Simulation summary

r2SCAN on r2SCAN+rVV10 geometries predicts that a surface Ta atom (bonded to 10 Ta, and to F of the adsorbate; 0.1 Å above the adsorbate-free surface's top heavy atom; one of 4 alike) beside reacted XeF2 (split into Xe (with no bond to the surface) and 2 × F (on Ta)) on pristine Ta(110) (at a coverage of 0.81/nm²) (remark: other products may be lower) has a ground-state q_Bader(Ta) of 0.07 e, a final-state Bader charge of Ta, including the core-hole charge of -0.58 e and a highest minus lowest initial-state Ta 4f7/2 core-level shift (CLS) among like atoms of 0.17 eV.